Calculated properties

Task: estimate the PBE result for RuWO4 (Cmmm) (-3% biaxial strain in the (010) plane, other dimensions held).
Answer: mean distance to the nearest neighbour 1.939 Å, shortest distance from O to its first shell of neighbours 1.888 Å and longest distance from O to its first shell of neighbours 2.000 Å

Task: estimate the PBEsol result for Al2Ga2SiO8 (C2/m) (remark: doubtful: it includes the strain energy of another functional's geometry).
Answer: formation energy -2.49 eV per atom